First-principles data

| compound | space group | experimental value | functional | result |
|---|---|---|---|---|
| β-Ca2SiO4 | P21/c | - | DFT-r2SCAN | maximum phonon wavenumber 1059 cm-1; ωLO,max at Γ 1059 cm-1; DOS-weighted average phonon frequency ωav 406 cm-1; Debye temperature from the mean lattice vibrational frequency 779 K; maximum phonon gap 281 cm-1; vibrational energy at 0 K 75.5 meV atom⁻¹ |
| chalcopyrite In0.5Ga0.5As | - | In0.5Ga0.5As (alloy, F-43m): zone-centre LO phonon 33.8 meV (film, 300 K, GaAs-like mode, infrared reflection) | r2SCAN+rVV10 | maximum phonon wavenumber 275 cm-1; ωLO,max at Γ 275 cm-1; DOS-weighted average phonon frequency ωav 164 cm-1; Debye temperature from the mean lattice vibrational frequency 315 K; maximum phonon gap 6 cm-1; vibrational energy at 0 K 30.5 meV atom⁻¹ |
| NiGeO3 | R-3 | - | r2SCAN+U | maximum phonon wavenumber 727 cm-1; ωLO,max at Γ 710 cm-1; DOS-weighted average phonon frequency ωav 405 cm-1; Debye temperature from the mean lattice vibrational frequency 777 K; maximum phonon gap 14 cm-1; vibrational energy at 0 K 75.3 meV atom⁻¹ |
| MgGaF5 | C2221, orthorhombic | - | DFT-r2SCAN | maximum phonon wavenumber 664 cm-1; ωLO,max at Γ 664 cm-1; DOS-weighted average phonon frequency ωav 319 cm-1; Debye temperature from the mean lattice vibrational frequency 613 K; maximum phonon gap 0 cm-1; vibrational energy at 0 K 59.4 meV atom⁻¹ |
| CuZn2AlSe4 | I-42m, tetragonal | - | DFT-r2SCAN | maximum phonon wavenumber 371 cm-1; ωLO,max at Γ 371 cm-1; DOS-weighted average phonon frequency ωav 171 cm-1; Debye temperature from the mean lattice vibrational frequency 327 K; maximum phonon gap 103 cm-1; vibrational energy at 0 K 31.7 meV atom⁻¹ |
| C10H8CdN6S2 | Cmce, orthorhombic | - | r2SCAN+rVV10 | maximum phonon wavenumber 3211 cm-1; DOS-weighted average phonon frequency ωav 971 cm-1; Debye temperature from the mean lattice vibrational frequency 1862 K; maximum phonon gap 1061 cm-1; vibrational energy at 0 K 180.5 meV atom⁻¹; gravimetric heat capacity at constant volume (298 K) 0.778 J g⁻¹ K⁻¹ |
| Na4Ga3Si3O12Br | P-43n | - | DFT-r2SCAN | maximum phonon wavenumber 1055 cm-1; DOS-weighted average phonon frequency ωav 409 cm-1; Debye temperature from the mean lattice vibrational frequency 784 K; maximum phonon gap 257 cm-1; vibrational energy at 0 K 76.0 meV atom⁻¹; gravimetric heat capacity at constant volume (298 K) 0.627 J g⁻¹ K⁻¹ |
| CoBO3 | R-3c | - | r2SCAN+U | maximum phonon wavenumber 1359 cm-1; ωLO,max at Γ 1359 cm-1; DOS-weighted average phonon frequency ωav 605 cm-1; Debye temperature from the mean lattice vibrational frequency 1160 K; maximum phonon gap 272 cm-1; vibrational energy at 0 K 112.5 meV atom⁻¹ |
| SrGeS2 | Pmc21, orthorhombic | - | DFT-r2SCAN | maximum phonon wavenumber 380 cm-1; ωLO,max at Γ 380 cm-1; DOS-weighted average phonon frequency ωav 169 cm-1; Debye temperature from the mean lattice vibrational frequency 325 K; maximum phonon gap 57 cm-1; vibrational energy at 0 K 31.5 meV atom⁻¹ |
| BaSrMgSi2O7 | P21, monoclinic | - | DFT-r2SCAN | maximum phonon wavenumber 1064 cm-1; ωLO,max at Γ 1064 cm-1; DOS-weighted average phonon frequency ωav 423 cm-1; Debye temperature from the mean lattice vibrational frequency 812 K; maximum phonon gap 172 cm-1; vibrational energy at 0 K 78.7 meV atom⁻¹ |
| kagome-staircase Mn3V2O8 | - | - | r2SCAN+U | maximum phonon wavenumber 894 cm-1; ωLO,max at Γ 894 cm-1; DOS-weighted average phonon frequency ωav 364 cm-1; Debye temperature from the mean lattice vibrational frequency 699 K; maximum phonon gap 188 cm-1; vibrational energy at 0 K 67.8 meV atom⁻¹ |
| RbBe2(BO3)F2 | R-3c, rhombohedral | - | DFT-r2SCAN | maximum phonon wavenumber 1414 cm-1; ωLO,max at Γ 1398 cm-1; DOS-weighted average phonon frequency ωav 521 cm-1; Debye temperature from the mean lattice vibrational frequency 1000 K; maximum phonon gap 243 cm-1; vibrational energy at 0 K 97.0 meV atom⁻¹ |